DFT results

HISS predicts that a near-interfacial O vacancy in the am-Al2O3/ZnO(11-20) heterostructure (0.8 Å deep in the a-Al2O3 layer measured from interface 2, bonded to 2 Al and 1 Zn) (remark: one site in one model; one charge is only metastable; includes a wider rearrangement of the stack; not converged with the cell's size; a lower structure may be missing; the same calculation in HSE06 missed its lab check) has a transition level above valence band of ZnO (+2/+1) of 4.58 eV and a transition level above valence band of ZnO (+2/0) of 3.76 eV.